1. monoclinic HfO2, Sr_Hf-Cu_i, charge state 0, total spin 1/2, approximate point group C1: HSE06 spin population summed over all Cu atoms 0.63 electrons, spin population summed over all Hf atoms -0.01 electrons, spin population summed over all O atoms 0.38 electrons, spin population summed over all Sr atoms 0.00 electrons
2. elementary reaction AlH3Cl(ads) + ZrCl3(ads) → ZrHCl3(ads) + AlH2Cl(ads) on the Al-terminated (110) surface of ZrAl3 (D0_23): r²SCAN+rVV10//rev-vdW-DF2 (remark: the same calculation in rev-vdW-DF2 missed its lab check) ΔE‡ from the separately adsorbed reactants 0.06 eV
3. gas-phase conversion of IrF6 to Ir(PH2)F5 via protonolysis by PH3 with release of HF: transition-state theory with Eckart tunneling on r²SCAN-D4//ωB97X-D3(BJ) (remark: the same calculation in ωB97M-V missed its lab check on rates; needs a change of spin, so may be far slower; a path in another spin may be far faster; strong spin-orbit coupling is left out) common logarithm of the quartet-path rate coefficient (cm³ molec⁻¹ s⁻¹) in the high-pressure limit (HPL) at 100 °C -21.2, common logarithm of the quartet-path rate coefficient (cm³ molec⁻¹ s⁻¹) in the high-pressure limit (HPL) at 200 °C -19.0, common logarithm of the quartet-path rate coefficient (cm³ molec⁻¹ s⁻¹) in the high-pressure limit (HPL) at 300 °C -17.5, common logarithm of the quartet-path rate coefficient (cm³ molec⁻¹ s⁻¹) in the high-pressure limit (HPL) at 400 °C -16.4
4. the reaction Sc(cyclo[C(CH2)CHCHCHCH])(MeCp)2* → Sc(MeCp)2* + cyclo[C(CH2)CHCHCHCH]* on Al/Sc-terminated Al3Sc(111): harmonic transition-state theory on rev-vdW-DF2 (remark: this method missed its lab check on barriers; a bond is so stretched that an adsorbate may be little more than its pieces; an adsorbate's ring lies on the surface, and has nearly left its metal; the surface itself rearranges) log10 of the forward rate constant in s⁻¹ at 200 °C 9.3, log10 of the forward rate constant in s⁻¹ at 300 °C 9.9, log10 of the forward rate constant in s⁻¹ at 400 °C 10.4
5. bare β-Ga2O3 (010) surface, surface Ga atom (bonded to 3 O, and to Cl of the adsorbate; 0.2 Å below the adsorbate-free surface's top heavy atom) beside reacted HCl (split into Cl (on Ga) and H (on O)), coverage 0.73 × 10¹⁴ cm⁻²: HSE06 ΔSCF on r²SCAN+rVV10 geometries (remark: its lab check passed, but had no case like this; the surface is metastable, as it has a lower form; its calibration, in a metal, may not carry over; other products may be lower) EB(Ga 2p3/2) (adsorbate-free surface E_vac = 0, calibrated to one experimental line) 1123.16 eV
6. Ge(111) surface whose outermost atoms are each bonded to one terminal H, ordered monolayer of the alkyne C12H5F17 (Ge-H* + R-C≡CH → Ge-CH=CHR*, R = 1H,1H,2H,2H-perfluorodecyl), surface density 3.61 molecules per nm², 2 in each cell: optB88-vdW on rev-vdW-DF2 geometries (remark: this kind of calculation missed its lab check; such changes were mostly too negative) ΔΦ (vacuum level shift, no band bending) 0.78 eV
7. tantalum aluminum carbide Ta2AlC (P63/mmc, hexagonal), point defect Ag_i: r²SCAN (remark: not checked against measurements) solution energy of Ag relative to bulk Ag 2.31 eV
8. α-cristobalite SiO2(101) with 4.9 single silanols per nm², reaction O-BF2* + H2O → O-BF(OH)* + HF (co-reactant's ligand exchange; following O-H* + BF3 → O-BF2* + HF; the grafted B is bonded to one O of the surface), 1.63 nm² cell: transition-state theory on r²SCAN+rVV10 (remark: this method missed its lab check on barriers; the products lie above the transition state) log10 reaction rate (s⁻¹ per free site, from the gas, 1 Torr, 100 °C) 3.1, log10 reaction rate (s⁻¹ per free site, from the gas, 1 Torr, 200 °C) 2.5, log10 reaction rate (s⁻¹ per free site, from the gas, 1 Torr, 300 °C) 2.1, log10 reaction rate (s⁻¹ per free site, from the gas, 1 Torr, 400 °C) 1.9, lg(k/s⁻¹) for passage over the barrier from the adsorbed state at 100 °C 3.5, lg(k/s⁻¹) for passage over the barrier from the adsorbed state at 200 °C 5.4
9. Al0.75Sc0.25N in the flat-layer P6_3/mmc-type hexagonal structure (planarity imposed), cation sites 6.25% occupied by Hf and 2.08% vacant for charge neutrality, wz (0001) in-plane lattice, ε∥ = -2%, 1 SQS, Al32Sc12Hf3N48: r²SCAN+rVV10 (remark: the same calculation in HSE06 missed its lab check) calculated band gap (counting any defect levels) 2.04 eV
10. amorphous InGaZnO4 slab bearing 6.9 OH per square nanometer of surface, band of the bend of CH bonded to two C and O (mixed with the umbrella of CH3 bonded to C; 2 modes per cell) at the reacting site after the step O-AlMe(OiPr)* + H2O → O-Al(OH)(OiPr)* + CH4 (earlier: AlMe2(OiPr) monomer binds at O-H and loses Me as CH4), 1.2 nm² supercell: PBEsol (remark: such values missed their lab check in r2SCAN+rVV10; one small patch, and a learned potential made the glass; the product may have lower forms) intensity-weighted harmonic frequency ΣI_iω_i/ΣI_i 1315 cm^-1
11. bare InP(110) surface, Si atom (in ClH2Si; bonded to 2 H and Cl, and to P of the surface) of reacted SiH2Cl2 (split into ClH2Si (on P) and Cl (on In)), coverage 0.68 × 10¹⁴ cm⁻²: PBEsol ΔSCF on r²SCAN+rVV10 geometries (remark: its lab check passed, but had no case like this; other products may be lower) EB(Si 2p3/2) (adsorbate-free surface E_vac = 0, calibrated to one experimental line) 106.36 eV
12. elementary step cyclo[CH2CH2CH2CH2CHCH]* → cyclo[CH2CH2CH2CHCHCH]* + H* on the Al/Ru-terminated RuAl(110) surface: harmonic transition-state theory on rev-vdW-DF2 (remark: this method missed its lab check on barriers) log10 of the forward rate constant in s⁻¹ at 200 °C 11.9, log10 of the forward rate constant in s⁻¹ at 300 °C 12.1, log10 of the forward rate constant in s⁻¹ at 400 °C 12.2, log10 of the backward rate constant in site⁻¹ s⁻¹ at 300 °C and unit coverages 7.4, log10 of the reaction probability per incident gas molecule at 300 °C 0.0
13. Mo atom inserted into amorphous La2O3, q = +5, mean over supercells: r²SCAN (remark: a learned potential made the glass; a saddle is unconfirmed) Bader charge of Mo at the transition state of migration 2.41 e, total magnetic moment at the transition state of migration 1 μB, Mo nearest-neighbor distance at the top of the migration barrier 1.80 angstrom, strain energy of the amorphous host at the migration saddle point 17.57 eV
14. a-Si:H supercell of composition H12Si108 (hydrogen atomic fraction 10%), reaction Si-Si + HCl → Si-Cl + H-Si of one molecule with one Si-Si bond, at a representative 2.29 Å bond whose attacked Si binds 1 H and 3 Si and whose leaving Si binds 4 Si at 103°, 113° and 123° to the bond: rev-vdW-DF2 on r²SCAN+rVV10 geometries (remark: barely checked against measurements; a learned potential made the glass; probably about 0.2 eV too low, to judge by coupled cluster on molecules; the attacked bond doesn't fully break) activation energy relative to the molecule's lowest-energy state next to the bond 0.09 eV
15. HfN (Fm-3m), dissolved Ge, rich limits set by the pure elements or spontaneous vacancies, ignoring other compounds: PBEsol on r²SCAN geometries (remark: not checked against measurements) equilibrium Ea for interstitial diffusion from the ground-state site, Hf-rich 9.08 eV, equilibrium Ea for interstitial diffusion from the ground-state site, N-rich 9.08 eV
16. P on the Ir site at the coincidence interface between IrAl(110) and O-terminated α-quartz SiO2(0001), solute substitution for Ir at a distance of 1.3 Å from the interface plane, one solute per 1.27 nm², 10:6 surface-cell coincidence, 0° rotation, strain on SiO2 1.4% and -0.6%: r²SCAN (remark: not checked against measurements; an idealized interface, with no sites tried inside the SiO2; the partner has distorted; the host has moments that may be an artifact) impurity segregation energy with respect to a substitutional lattice site in bulk IrAl (negative if bound) -4.63 eV